vacuum-separated HfO₂ (001) slab containing 12 cation planes and constructed from the non-centrosymmetric orthorhombic structure (space group Pca2_1), P ∥ c, 2 H₂O(ads) per face and 1 H⁺ transferred (+ face → − face) per 26 Å² cell; LDA on r2SCAN+rVV10 geometries (remark: not checked against measurements); surface energy γ (mean of both faces, relative to the crystal and free H2O at 0 K): -0.62 J/m^2; energy with respect to the bulk monoclinic (P21/c) phase and isolated H₂O at 0 K: -35.5 meV per cation; E_rel of the parent crystal (reference: bulk monoclinic P21/c): 48.6 meV per cation
slab model of the orthorhombic Pbcn ZrO₂ (100) surface (free-standing, 6 cation layers), Miller indices referred to a 5.0 × 5.6 × 5.2 Å cell, clean surface; one-shot HSE06 on r2SCAN+rVV10 orbitals and geometries (remark: not checked against measurements; the Pbcn crystal isn't quite a minimum; it may have no barrier to the lower form; only metastable); surface energy γ (mean of both faces): 2.06 J/m^2; E_rel (reference: bulk monoclinic P21/c): 733.2 meV per cation
vacuum-separated Hf₀.₅Zr₀.₅O₂ (011) slab containing 8 cation planes and constructed from the non-centrosymmetric orthorhombic structure (space group Pca2_1), polar axis c, Hf and Zr in alternate planes, in-plane lattice relaxed, with areas as cut, with 1 × (OH⁻ added on the positive face and H⁺ added on the negative face) per 37 Å² cell; one-shot HSE06 on r2SCAN+rVV10 orbitals and geometries (remark: not checked against measurements); surface energy γ (mean of both faces, relative to the crystal and free H2O at 0 K): 1.05 J/m^2; energy with respect to the bulk monoclinic (P21/c) phase and isolated H₂O at 0 K: 373.3 meV per cation; E_rel of the parent crystal (reference: bulk monoclinic P21/c): 66.1 meV per cation
NiSi (Pnma, No. 62), (102) surface, outer planes as cut: Ni/Ni/Si/Ni at depths of 0.0/0.6/1.2/1.3 Å, axes: 5.2 × 3.4 × 5.6 Å; RPBE//rev-vdW-DF2 (remark: not checked against measurements); surface energy γ (at mid-range chemical potentials): 1.83 J/m^2
CuAl (C2/m, No. 12), (310) surface, outer planes as cut: Cu/Al/Cu/Al at depths of 0.0/0.2/0.6/0.9 Å, axes: 12.1 × 4.1 × 6.9 Å; RPBE//rev-vdW-DF2 (remark: not checked against measurements); surface energy γ (at mid-range chemical potentials): 1.39 J/m^2
3-cation-layer CeO₂(100) slab (fluorite, Fm-3m) in vacuum, no adsorbates; HSE06 on r2SCAN+rVV10 geometries (remark: not checked against measurements); surface energy γ (mean of both faces): 1.43 J/m^2; energy relative to the bulk cubic (fluorite, Fm-3m) phase: 873.2 meV per cation; magnitude of the vacuum-level offset between the two faces: 0.00 eV
Mo₅Si₃ (I4/mcm, No. 140), (110) surface, outer planes as cut: Si/Mo2/Si2/Mo2 at depths of 0.0/0.1/1.1/2.1 Å, axes: 9.7 × 9.7 × 4.9 Å; optB88-vdW//rev-vdW-DF2 (remark: not checked against measurements); surface energy γ (at mid-range chemical potentials): 2.62 J/m^2
unsupported (001) thin film of brookite-phase TiO₂ with 6 cation layers, planes indexed using lattice constants 9.2, 5.4, 5.1 Å, after adsorption of 2 HF on each face of the 50 Å² cell; LDA on r2SCAN+rVV10 geometries (remark: not checked against measurements); surface energy γ (mean of both faces, relative to the crystal and free HF at 0 K): 0.00 J/m^2; binding energy per adsorbed HF relative to the pristine film (negative for favorable binding): -2.066 eV
(100) slab in vacuum with 8 cation layers cleaved from bulk rock-salt MgO (space group Fm-3m), no adsorbates; PBEsol on r2SCAN+rVV10 geometries (remark: not checked against measurements); surface energy γ (mean of both faces): 1.00 J/m^2; energy relative to the bulk rock salt (Fm-3m) phase: 136.8 meV per cation; magnitude of the vacuum-level offset between the two faces: 0.00 eV
RuAl (Pm-3m), (211) surface; RPBE//rev-vdW-DF2 (remark: not checked against measurements); surface energy γ: 2.35 J/m^2
ZrAl₃ (I4/mmm, No. 139), (101) surface, outer planes as cut: Zr/Al/Al/Al at depths of 0.0/0.5/1.0/1.5 Å, axes: 4.0 × 4.0 × 17.3 Å; r2SCAN+rVV10//rev-vdW-DF2 (remark: not checked against measurements); surface energy γ (at mid-range chemical potentials): 2.38 J/m^2
(001)-cut slab of θ-Al₂O₃ (C2/m) with 6 cationic layers and vacuum on both sides, hkl for a 11.8 × 2.9 × 5.6 Å cell, 2×1 in-plane cell, +2 HF per face per 34 Å²; PBEsol on r2SCAN+rVV10 geometries (remark: not checked against measurements); surface energy γ (mean of both faces, relative to the crystal and free HF at 0 K): -0.71 J/m^2; total energy minus the energies of α-phase bulk (corundum, R3̄c) and isolated HF at 0 K: -31.1 meV per cation; energy of the crystal that it was cut from relative to the bulk α (corundum, R-3c) phase: 94.7 meV per cation; binding energy per adsorbed HF relative to the pristine film (negative for favorable binding): -3.264 eV